First-principles data

We ran rev-vdW-DF2 on CHCHCHCHCHC/Pt(111) (remark: this method missed its lab check) and found that its formation energy (against CH4(g) and H2(g)) is 5.69 eV.